formula & space group & case & functional & cell volume per atom [Å³ per atom] \\
\hline
Sn$_{2}$MgSe$_{3}$ & C2/m & Immm order & GGA-PBEsol & 25 \\